SrCaTi2F12 [R-3m]
functional: RPA@r2SCAN
remark: doubtful: the cell and its end members may not have kept one structure
alloy formation enthalpy from the R-3m parent compounds SrTiF6 and CaTiF6: -0.100 meV/atom

AuSc5Mg4 [P4/mmm], neutral point defect V_Au, supercell of 40 atoms
functional: r²SCAN
DOS within ~0.4 eV of EF: 0.945 states/eV per atom

TiPdNiSn [F-43m]
functional: PET-OMat-S (machine-learned potential)
bulk elastic modulus: 147 GPa

Ni8N [Fm-3m], (111) face, film 4.1 angstroms in thickness
functional: r2SCAN+rVV10
surface formation energy: 2.45 J/m2

CrB-type SrGe, (001) face, film 18.6 angstroms in thickness
functional: PET-OMAD-S (machine-learned potential)
surface formation energy: 0.63 J/m2

AuLaOS [Cmme], neutral point defect La_Au, supercell of 32 atoms
functional: r²SCAN
calculated largest eigenvalue gap in the neighborhood of the Fermi level: 0.701 eV
calculated energy gap between occupied and unoccupied states: 0.701 eV

CsCl2 [I4/mmm]
functional: PBEsol
calculated largest eigenvalue gap in the neighborhood of the Fermi level: 2.530 eV
calculated energy gap between occupied and unoccupied states: 2.530 eV

MnB [Cmcm], (100) surface, 8.7 Å film
functional: PBEsol
E_vac − EF: 4.60 eV